Simulation summary

According to PET-MAD (a learned potential), a Σ5(310) Cu grain boundary with C at both interstitial site 1 and the tight substitutional site has a segregation energy per defect of -0.33 eV, a boundary energy of 0.42 J/m² and an excess volume of 0.678 Å.

According to r2SCAN (VASP), the O adlayer formed by exposing a monolayer of Pd on Au(111) to 100 langmuir of O2 at 300 K has an adsorption energy of the last O atoms of -1.45 eV and a mean O adsorption energy of -1.53 eV.

According to CCSD(T) at the basis limit, the insertion of BF into the H3Si–SiH2CH3 bond has an insertion barrier of 105.75 kJ/mol and a reaction energy of -135.13 kJ/mol.

According to r2SCAN (VASP, on a learned potential's structure), B hopping along Si⁰-Si³⁺-S(for O) at a Si(110)/SiO2 interface, model C (entry 1: Si-Si 2.43 Å, Si-O-Si 123°) at -3.0% strain with charge +1 has an energy change in the hop of -0.880 eV.

According to HSE06 with spin–orbit coupling, the Sb-for-Si substitution in layer 1 of a-Ti0.50Si0.50/Si interface sample 7 (site 1, NN: 3 Ti + 3 Si) has a segregation energy from the bulk of -1.37 eV and a shift of the electron barrier of -0.115 eV.

At the DFT (r2SCAN) level, a Σ11(113) grain boundary in Rh with P in hole 2 shows a segregation energy per defect of -0.78 eV, a boundary energy of -0.54 J/m², an excess volume of 1.18 Å and a specific resistance of 0.615 fΩ m².

At the HSE06 (CP2K, on relaxed structures, arrangements: 3) level, C hopping along Ge(for Si⁴⁺)-O-Si⁴⁺ in amorphous SiO2, model A (across 31: Si-O-Si 142°) shows a formation energy relative to the atom in crystalline Si of 3.78 eV.

According to HSE06 with spin–orbit coupling, P for Ge in plane 5 (site 3, with 2 Ge and 2 Si as neighbours) at a contact of amorphous Ti0.50(Si,Ge)0.50 on Si0.5Ge0.5, sample 22 has a segregation energy from the bulk of -0.44 eV and a shift of the electron barrier of -0.886 eV.

At the DFT (r2SCAN) level, S substituting for Ge in atomic layer 1 (site 7, coordinated by 3 Ti, 2 Ge and 1 Si) in wide sample 3 of the interface between Si0.5Ge0.5 and amorphous Ti0.50(Si,Ge)0.50 shows a volume added by the dopant of 3.32 Å³, an energy left once the dopant is taken out of 0.0010 eV and a volume change left once the dopant is taken out, in size of 0.26 Å³.

According to the mean of r2SCAN and BEEF-vdW, the O adlayer formed by exposing a monolayer of Pd on Pt(111) to 1 langmuir of O2 at 450 K (remark: a saddle wasn't confirmed) has an adsorption energy of the last O atoms of -1.26 eV and a mean O adsorption energy of -1.25 eV.

At the the mean of r2SCAN and BEEF-vdW level, oxygen on V(110) shows a O adsorption energy at 1/4 ML of -5.15 eV, a O adsorption energy from 1/4 to 1/2 ML of -4.55 eV, a O adsorption energy from 1/2 to 1 ML of -3.59 eV, a change in work function at 1/4 ML of -0.16 eV, a upright O vibration at 1/4 ML of 504 cm⁻¹ and an energy of swapping the top two layers under oxygen of 0.00 eV/atom.

At the DFT (r2SCAN) level, the molybdenum Σ11(332) boundary hosting sulfur in interstitial void no. 1 shows an excess volume of 0.684 Å and a specific resistance of 1.217 fΩ m².

According to LDA (VASP, on a learned potential's structure, mesh ang: 32), a Σ3(111) boundary in rhodium containing an interstitial chlorine impurity at site 1 has a segregation energy per defect of -2.03 eV.

According to r2SCAN (VASP, relaxed, arrangements: 3, force limit: 0.01), arsenic moving along Si(III)–O–Si(IV) over the 119° Si–O–Si bridge (no. 4) in glassy SiO2 with an oxygen vacancy and a total charge of +1 has an energy change in the hop of 0.480 eV.

According to DFT (r2SCAN), the Mo Σ13(134) grain boundary has a boundary energy of 1.95 J/m², an excess volume of 0.276 Å and a specific resistance of 0.755 fΩ m².

According to MP2 (Psi4, basis: jun-cc-pV(Q+d)Z), the insertion of SiH(NH2) into H3C-SiH3 has a reaction energy of -156.91 kJ/mol.

At the r2SCAN (CP2K, on a learned potential's structure, f shell: True, mesh ang: 36, transmission mesh ang: 190) level, a Σ27(115) grain boundary in Cu with its tight atom taken out, in a 2-fold cell shows a specific resistance of 0.126 fΩ m².

At the r2SCAN (our DFT code, on a learned potential's structure, coarse mesh) level, the S-doped Cu Σ9(114) grain boundary (S replacing Cu at the open site) shows a segregation energy per defect of -0.0800 eV and a boundary energy of 0.67 J/m².

According to r2SCAN (VASP, unrelaxed, k points: 4), As substituting for Si in plane 5 (site 1, 4 Si neighbors) at the a-Ti0.50Si0.50/Si interface, sample 11 has a segregation energy from the bulk of -0.23 eV and a shift of the electron barrier of -0.567 eV.

At the BEEF-vdW (VASP) level, the O2/Zr(0001) system at 1/2 ML O precoverage shows a O2 dissociation barrier of 0.00 eV, a O2 dissociative adsorption energy of -10.46 eV and a work function before O2 arrives of 4.38 eV.

At the the mean of r2SCAN and BEEF-vdW level, oxygen on a monolayer of Fe on Tc on Fe(110) at +3% strain shows a O adsorption energy at 1/4 ML of -3.46 eV, a O adsorption energy from 1/4 to 1/2 ML of -2.33 eV, a O adsorption energy from 1/2 to 1 ML of -1.50 eV, a change in work function at 1/4 ML of 0.50 eV, a upright O vibration at 1/4 ML of 465 cm⁻¹ and an energy of swapping the top two layers under oxygen of -0.14 eV/atom.

According to HSE06 (VASP, on a learned potential's structure, cutoff ev: 600, fock grid: Normal, mesh: 2), the S jump across Si⁴⁺ from O to substitutional S on the O site in amorphous SiO2 model E (site 31, Si-O-Si bond angles of 120° and 120°) has a migration barrier of 1.31 eV.

At the r2SCAN (VASP, relaxed, k points: 4) level, the Ge-site Ga impurity in the a-Ti0.50(Si,Ge)0.50 contact layer on Si0.5Ge0.5 (sample 3, site 13, coordination shell: 8 Ti, 1 Si) shows a segregation energy from the bulk of -0.12 eV, a shift of the electron barrier of 0.000 eV and a volume added by the dopant of -0.182 Å³.

According to r2SCAN (our DFT code, on a learned potential's structure, mesh ang: 32), a (10-12) grain boundary in ruthenium with oxygen occupying interstitial position 3 has a segregation energy per defect of -0.85 eV.